DFT results

formula  space group  case  experimental value  functional  remark  γ_surf [J/m2]
orthorhombic Y₂AlSi₂ (1 0 0) surface  Immm  10.2 Å thin film  -  r2SCAN meta-GGA  -  1.49
trigonal silicon carbide (11-20) surface  P3m1  4.6 Å thin film  SiC (phase not stated): mean surface energy = 2.8 J/m² (ceramic)  DFT (PBE)  doubtful: it includes the strain energy of another functional's geometry  2.49
PtCoGeSi  P4mm  (110) surface, 4.6 Å film  -  DFT (PBEsol)  -  1.07
trigonal platinum diarsenide (10-11) surface  P-3m1  15.7 Å thin film  -  DFT (PBEsol)  doubtful: it includes the strain energy of another functional's geometry  0.68
orthorhombic AuCuSn₈ (0 1 0) surface  C222  5.8 Å thin film  -  DFT (PBEsol)  -  0.40
orthorhombic GaAlAs₂ (1 0 0) surface  Pmn2₁  6.0 Å thin film  -  SCAN  doubtful: it includes the strain energy of another functional's geometry  0.85
rhombohedral bismuth (10-11) surface  R-3m  7.6 Å thin film  Bi (phase not stated): mean surface energy = 0.501 J/m² (509 to 518 K)  WC  doubtful: it includes the strain energy of another functional's geometry  0.38
hexagonal MoWN₂ (11-20) surface  P-6m2  4.3 Å thin film  -  PET-MAD-S 1.6 (machine-learned potential)  -  2.34
tetragonal Ta₃B₂ (1 0 0) surface  P4/mbm  6.2 Å thin film  -  DFT (PBE)  -  3.31
B20 RuGe (0 0 1) surface  -  9.7 Å thin film  -  LAK  doubtful: it includes the strain energy of another functional's geometry  1.48
NaLaGa8  C2/m  (010) surface, 4.4 Å film  -  PET-OMAD-S (machine-learned potential)  -  0.70
Ag2CuAl  I-4m2  (100) surface, 7.7 Å film  -  DFT (PBE)  doubtful: it includes the strain energy of another functional's geometry  1.08
Zn2SSe  R3m  (11-20) surface, 3.9 Å film  -  DFT-LDA  -  0.48
monoclinic Ru₂GeSi (1 0 0) surface  P2₁  4.8 Å thin film  -  SevenNet-l3i5 (machine-learned potential)  -  1.53
cadmium telluride (1 1 0) surface  -  11.5 Å thin film  -  Stillinger-Weber (force field)  doubtful: this method may have relaxed the cell to another structure than the given one  0.55
α-molybdenum digermanide (0 1 0) surface  -  5.2 Å thin film  -  DFT (PBE)  -  1.66
wurtzite zinc selenide (10-10) surface  P6₃mc  3.5 Å thin film  ZnSe (F-43m): surface energy = 0.6 J/m² ((110) face, fracture energy, fracture experiments)  DFT-LDA  doubtful: it includes the strain energy of another functional's geometry  0.50
rhombohedral zinc silicon nitride (11-20) surface  R3m  7.7 Å thin film  -  DFT (PBEsol)  -  1.29
titanium nitride (0 0 1) surface  -  10.5 Å thin film  -  r2SCAN meta-GGA  -  1.51
monoclinic Li₃Al₂GaO₆ (0 1 0) surface  C2/m  12.8 Å thin film  -  DFT (PBEsol)  -  2.08
C54 titanium disilicide (0 0 1) surface  -  10.6 Å thin film  -  r2SCAN+D3(BJ)  -  2.42
rhombohedral Na₂Li₂TeSe (11-20) surface  R3m  4.7 Å thin film  -  DFT (PBEsol)  -  0.25
monoclinic Ru₂Sb₂TeS (0 0 1) surface  P2₁  12.0 Å thin film  -  LAK  doubtful: it includes the strain energy of another functional's geometry  1.29
IrCuAl2  P4/mmm  (110) surface, 12.6 Å film  -  PET-MAD-S 1.6 (machine-learned potential)  -  1.66